{"compound": "CH3Br adsorbed on Al3Sc(111) exposing both Al and Sc atoms", "method": "detailed balance with unit sticking on optB88-vdW//rev-vdW-DF2", "remark": "the same calculation in rev-vdW-DF2 missed its lab check on binding energies", "log10 of the desorption rate constant in s⁻¹ at 200 °C": 8.0, "log10 of the desorption rate constant in s⁻¹ at 300 °C": 9.2, "log10 of the desorption rate constant in s⁻¹ at 400 °C": 9.9}
{"compound": "surface reaction MoOF4(ads) + Si(ads) → MoOF3(ads) + SiF(ads) on Mo(110)", "method": "r²SCAN+rVV10//rev-vdW-DF2", "remark": "the same calculation in rev-vdW-DF2 missed its lab check; the saddle is mainly another motion than the bond's breaking", "E_act vs. separately adsorbed reactants [eV]": 0.52}
{"compound": "amorphous SiO2 with 4.1 OH per nm²", "system": "band of the bend of OH bonded to Si (mixed with the Si-O stretch of OH bonded to Si; motion of the slab's own bonds; the 3rd highest in wavenumber of 3 such; one mode per cell) at the reacting site after the step O-H* + SiH3(NiPr2) → O-SiH3* + HNiPr2, 1.5 nm² cell", "method": "r²SCAN+rVV10", "remark": "not checked against measurements; one small patch, and a learned potential made the glass; the product may have lower forms; less sure, as it couples to atoms that were held", "IR intensity per cell with the field normal to the surface [km/mol]": 43}
{"compound": "hexagonal gallium mononitride", "system": "lead incorporated on the gallium sublattice (PbGa), net spin 1 μB at charge 0 and 0 μB at charge -1", "method": "hybrid DFT (HSE06)", "remark": "such values missed their lab check", "structural relaxation energy of the q = 0 state from the atomic positions of the q = -1 state [eV]": 0.69, "Huang–Rhys factor in charge state 0, starting from the geometry of charge state -1": 15, "effective phonon energy ħΩ in charge state 0, along the 0/-1 configuration coordinate [meV]": 41, "structural relaxation energy of the q = -1 state from the atomic positions of the q = 0 state [eV]": 0.56, "Huang–Rhys factor in charge state -1, starting from the geometry of charge state 0": 13, "effective phonon energy ħΩ in charge state -1, along the 0/-1 configuration coordinate [meV]": 35}
{"compound": "gas-phase dissociative electron attachment e⁻ + MoCl4(NEt2) → MoCl3(NEt2)⁻ + Cl", "method": "PBE0-D3(BJ)//ωB97X-D3(BJ)", "remark": "not checked against measurements", "0 K thermochemical limit for the reaction [eV]": 0.33}
{"compound": "clean Si(001)-(2×1) surface", "system": "band of the Si-H stretch of SiH bonded to Ge and two Si (one mode per cell) at the reacting site after the step SiH2Cl2(g) → SiHCl2* + H* (at the two atoms of one dimer (bare Si and bare Ge)), 2.4 nm² cell", "method": "DFT (PBEsol)", "remark": "not checked against measurements; the product may have lower forms; rough, from few k-points", "infrared intensity per cell, sum of the two in-plane polarizations [km/mol]": 8.0}
{"compound": "surface reaction C5H5* + O* → cyclo[CCHCHCHCH]* + OH* over W(110)", "method": "rev-vdW-DF2", "remark": "not checked against measurements", "ΔE_rxn (species adsorbed separately) [eV]": 1.00}
{"compound": "GaN (hexagonal, P63mc) with 2.78% Be occupancy on the Ga site (1.2×10²¹ cm⁻³)", "system": "periodic array of neutral dopants, at the undoped r2SCAN lattice, no spin-orbit coupling", "method": "DFT (r2SCAN)", "remark": "not checked against measurements", "depth of the Fermi level below the VBM [eV]": 0.150, "conduction band edge energy measured from the Fermi level [eV]": 2.489}
{"compound": "amorphous Si3N4 with 4.3 NH2 and 4.3 NH per nm²", "system": "reaction [C5H7O2]* + Hf(NO3)4 → NO3* + [C5H7O2]Hf(NO3)3 at a full inhibitor layer of acetylacetone (enol) (bound by Hacac + NH2* → C5H7O2* + NH3; 3.4 per nm²), 1.16 nm² cell", "method": "HSE06-D3(BJ)//r²SCAN+rVV10", "remark": "not checked against measurements; a higher saddle may lie on the way; from a constrained structure, not a true saddle; its edge-sharing tetrahedra may be unusually reactive; one patch of a glass that a learned potential made; the slab has a lower form", "ΔE‡ relative to the separated reactants [eV]": 3.40, "activation barrier relative to the adsorbed state [eV]": 4.90}
{"compound": "IrAl (CsCl prototype), Σ5 (310)[001] symmetric tilt grain boundary, interstitial H", "system": "most stable interstitial site, one solute atom per 0.85 nm²", "method": "DFT (r2SCAN)", "remark": "not checked against measurements", "ΔE for moving the solute from an interstitial site in bulk IrAl to the segregation site (negative = downhill) [eV]": -1.62}
{"compound": "a-InGaZnO (In:Ga:Zn = 1:1:2)", "system": "Ga atom (bonded to 4 O at 1.81 to 1.89 Å), defect-free, quenched sample 5", "method": "DFT (r2SCAN)", "remark": "such values missed their lab check; a learned potential made the glass", "⁷¹Ga NMR quadrupolar coupling parameter C_Q [MHz]": -11.7, "EFG asymmetry parameter η": 0.79}
{"compound": "antipolar orthorhombic (Pbca) HfO2 with C on 12.5% of the cation sites", "system": "stress-free, one quasi-random Hf28C4O64 cell", "method": "DFT (r2SCAN)", "remark": "not checked against measurements", "energy relative to the monoclinic phase [meV per formula unit]": 91.1}
{"compound": "a-GaZnO (Ga:Zn = 1:2)", "system": "O atom (bonded to 1 Ga and 3 Zn; 3.26 Å from the defect) at an O vacancy holding two H (charge +2; as one H on metal and a hydroxyl; the missing O was bonded to 2 Ga and 1 Zn; nearest metals Ga at 1.8 Å, Ga at 1.9 Å, Zn at 2.3 Å, Zn at 2.7 Å and Zn at 3.6 Å)", "method": "HSE06 on r²SCAN geometries", "remark": "such values missed their lab check; a learned potential made the glass", "¹⁷O C_Q [MHz]": 1.91}
{"compound": "near-interface regular oxygen atom, a-Al2O3 on a-InGa3Zn2O8", "system": "0.8 Å into the amorphous InGa3Zn2O8 from interface 2, total charge +1, reaction: O-H → H on another O, sought towards the channel's middle", "method": "hybrid DFT (HSE06)", "remark": "one path at one site in one model; an end point may not be fully relaxed; a higher saddle may be missing; not checked against measurements", "reverse barrier [eV]": 0.59}
{"compound": "InGaZnO4", "space_group": "P2/m", "system": "Ag on Ga's site, Ga and Zn ordered in rows, charge -1, spin 1/2, about Cs symmetry, nucleus: Zn with 5 O at 2.00 to 2.13 Å, 3.12 Å from the atom with the most spin, mean of 2 alike", "method": "hybrid DFT (HSE06)", "remark": "the isotropic part lacks core polarization", "smallest-magnitude principal value of the ⁶⁷Zn hyperfine tensor [MHz]": -4.49, "intermediate-magnitude principal value of the ⁶⁷Zn hyperfine tensor [MHz]": -4.77, "largest-magnitude principal value of the ⁶⁷Zn hyperfine tensor [MHz]": -4.85}
{"compound": "zinc-blende GeSi", "space_group": "F-43m", "system": "gold incorporated on the germanium sublattice (AuGe)", "method": "DFT (r2SCAN)", "QTAIM charge of the Au atom with the defect in the 0 charge state [e]": -1.26, "QTAIM charge of the Au atom with the defect in the -1 charge state [e]": -1.50, "QTAIM charge of the Au atom with the defect in the -2 charge state [e]": -1.59}
{"compound": "GaAs:Be (F-43m, [Be] = 1.4×10²¹ cm⁻³, 6.25% of the Ga sublattice)", "system": "periodic array of neutral dopants, at the undoped r2SCAN lattice, no spin-orbit coupling", "method": "TASK on r²SCAN geometries", "remark": "the same calculation in HSE06 missed its lab check", "theoretical E_g(doped) − E_g(undoped), taken between host-like band edges [eV]": 0.079}
{"compound": "gaseous cyclo[C(CCH)CHCHCHCHCH]", "method": "PBE0-D3(BJ)", "permanent electric dipole moment [D]": 0.72, "highest occupied molecular orbital (HOMO) level [eV]": -6.90, "theoretical ΔE_HOMO-LUMO [eV]": 5.82, "ZPE [kJ mol⁻¹]": 289.1, "molar entropy in the standard state at 298 K [J/(mol K)]": 326}
{"compound": "bare Ru(0001) surface", "system": "reaction SiMe3(NMe2) → SiMe3* + NMe2* (SiMe3(NMe2) = (dimethylamino)trimethylsilane), 1.01 nm² cell", "method": "r²SCAN+rVV10", "remark": "not checked against measurements", "ΔE_rxn (separated reactants → adsorbed products, surface annealed) [eV]": -2.14}
{"compound": "Mo/Si-terminated tetragonal MoSi2(110) surface with an adsorbed CN layer", "system": "1.25 nm² cell", "method": "RPBE//rev-vdW-DF2", "remark": "not checked against measurements; at best metastable in rev-vdW-DF2; a forced packing, past saturation", "coverage-dependent average formation energy per adsorbate, θ = 16.8 nm⁻², relative to CH4, NH3 and H2 in the gas phase [eV]": 5.02}
{"compound": "gas-phase dissociative ionization e⁻ + ZrEt → Zr⁺ + C2H5 + 2 e⁻", "method": "PBE0-D3(BJ)//ωB97X-D3(BJ)", "remark": "not checked against measurements; a ground state's spin is unsure; an atom's spin-orbit lowering may be too small", "0 K thermochemical limit for the reaction [eV]": 8.80}
{"compound": "TaSi2", "space_group": "P6222", "system": "interstitial Ta", "method": "PBEsol + transition-state theory with r²SCAN vibrations", "remark": "the same calculation in r2SCAN missed its lab check on diffusion in compounds; a lower path may exist", "base-10 logarithm of the point-defect diffusivity (cm²/s) at 300 °C for migration within the basal plane": -8.8}
{"compound": "additional ruthenium atom in the amorphous Ga2O3 matrix", "system": "charge +4, Fermi level at mid-gap, mean over cells' lowest sites", "method": "r²SCAN+rVV10 on r²SCAN geometries", "remark": "not checked against measurements; a learned potential made the glass", "formation energy in the Ru-rich limit (bulk Ru reference) [eV]": 0.63, "solution energy relative to an isolated Ru atom [eV]": -6.04}
{"compound": "a-SiN:H with 20 at.% H (Si44N62H26 model)", "system": "reaction Si-H + CH3OH → Si-OCH3 + H2 of one molecule with one Si-H bond, at one 1.47 Å bond picked as typical, with the attacked Si bonded to H at 1.47, N at 1.69, N at 1.70 and N at 1.71 Å, and the leaving H to 1 Si", "method": "r²SCAN+rVV10", "remark": "this method missed its lab check on reaction energies; the glass is a bond-switching model", "Δ_rG at 25 °C and gas partial pressures of 1 bar each, with the by-product released as a gas [eV]": -0.41, "Δ_rG at 400 °C and gas partial pressures of 1 bar each, with the by-product released as a gas [eV]": -0.16, "Δ_rG at 900 °C and gas partial pressures of 1 bar each, with the by-product released as a gas [eV]": 0.11}
{"compound": "molybdenum at the Σ5 (210)[001] symmetric tilt grain boundary in fcc rhodium", "system": "most stable site, one solute atom per 0.81 nm²", "method": "DFT (r2SCAN)", "shortest Mo-Rh distance from the solute [Å]": 2.33, "q_Bader of the Mo solute [e]": 1.07, "Mo solute Voronoi volume [Å^3]": 14.0}
{"compound": "a Si dangling bond (backed by three C) near the interface of SiO2 on the polar faces of 4H-SiC", "system": "0.8 Å into the 4H-SiC from interface 1, the Si face, (0001), of 4H-SiC against SiO2, total charge 0, reaction: Si• + H2O → Si-OH + H", "method": "DFT (r2SCAN)", "remark": "one path at one site in one model; the released atom ends up bonded, not free; only H's modes are counted, with one too many at the saddle; not checked against measurements", "ZPE correction to the forward barrier (H) [eV]": -0.028, "zero-point energy correction to the forward activation energy, with deuterium [eV]": -0.020, "change in reverse barrier height due to zero-point energy, H case [eV]": -0.001, "ZPE(transition state) − ZPE(final state) for deuterium [eV]": -0.001, "zero-point energy correction to the reaction energy, with hydrogen [eV]": -0.027, "ΔE_ZPE (reaction, D) [eV]": -0.019}
{"compound": "single Ir adatom at an A-type step on Ir(111) with 50% Mn in the edge row, at every other site", "method": "transition-state theory on PBEsol", "remark": "the same calculation in r2SCAN+rVV10 missed its lab check on barriers; the adatom is metastable, as it's lower once it enters or rearranges the surface; the added element's arrangement is assumed", "terrace site-to-site jump frequency per path at 25 °C [s⁻¹]": 91000, "terrace site-to-site jump frequency per path at 100 °C [s⁻¹]": 2.9e+06, "terrace site-to-site jump frequency per path at 250 °C [s⁻¹]": 1.5e+08, "terrace site-to-site jump frequency per path at 400 °C [s⁻¹]": 1.4e+09}
{"compound": "amorphous Al2O3 with 7.2 OH groups/nm²", "system": "C atom (in CHO2; bonded to H and 2 O) of reacted HCOOH (split into CHO2 (on Al) and H (on O)), coverage 0.90 per nm²", "method": "r²SCAN ΔSCF on r²SCAN+rVV10 geometries", "remark": "not checked against measurements; one small patch, and a learned potential made the glass; the surface is metastable, as it has a lower form; other products may be lower; less sure, as electrons probably drifted into a level that the hole pulls down", "C 1s XPS peak shift on the binding-energy scale (zero at C bonded to H and 2 O in gas-phase HCOOH) [eV]": -1.48, "final-state (screening) part of the C 1s shift (relative to C bonded to H and 2 O in gaseous HCOOH) [eV]": -1.48}
{"compound": "polar orthorhombic (Pca21) HfO2 with Te on 6.25% of the cation sites", "system": "stress-free, one quasi-random Hf30Te2O64 cell", "method": "r²SCAN+rVV10", "remark": "not checked against measurements", "mean electronic dielectric constant": 4.87}
{"compound": "metal-ferroelectric-metal stack of (001)-oriented P4mm KNbO3 and Ag(001) electrodes at zero bias", "system": "16 cation planes thick, ending in NbO2 below and KO above, fcc Ag strained to fit the film, abrupt single-domain model, polarized toward the top interface, planes counted from the interface that the polarization points away from", "method": "r²SCAN+rVV10", "remark": "not checked against measurements", "layer-projected DOS at the Fermi energy, cation layer 7 [per eV per cation]": 0.0034, "layer-projected DOS at the Fermi energy, cation layer 8 [per eV per cation]": 2.3e-05, "layer-projected DOS at the Fermi energy, cation layer 9 [per eV per cation]": 4.9e-05, "layer-projected DOS at the Fermi energy, cation layer 10 [per eV per cation]": 3.9e-07, "layer-projected DOS at the Fermi energy, cation layer 11 [per eV per cation]": 9.3e-06, "layer-projected DOS at the Fermi energy, cation layer 12 [per eV per cation]": 1.8e-07}
{"compound": "free-standing ZrO2 slab (parent phase: cubic Fm-3m, orientation: (111), cation layers: 5)", "system": "with 4 H2O taken up on each face per 45 Å² cell", "method": "one-shot HSE06 on r²SCAN+rVV10 orbitals and geometries", "remark": "not checked against measurements; the film left that phase as it relaxed, and what it became depends on the search; sensitive to the arrangement of H; the k-mesh can miss a band edge", "ionisation potential averaged over the two faces [eV]": 6.75, "average electron affinity (EA) of the top and bottom surfaces [eV]": 0.93, "theoretical band gap (counting any surface states) [eV]": 5.8}
{"compound": "N_O in amorphous In-Ga-Zn-O (In:Ga:Zn = 1:3:2)", "system": "at an O site originally bonded to Ga at 1.87 Å, In at 2.07 Å, In at 2.07 Å", "method": "HSE06 (relaxed in HSE06)", "remark": "a learned potential made the glass; not checked against measurements, and a related check on crystals missed; one site in one model", "charge-state transition level (+1/0) under the CBM [eV]": 1.95, "charge-state transition level (0/-1) under the CBM [eV]": 0.65, "charge-state transition level (+1/-1) referenced to the VBM [eV]": 1.58, "charge-state transition level (+1/0) referenced to the VBM [eV]": 0.93, "charge-state transition level (0/-1) referenced to the VBM [eV]": 2.23}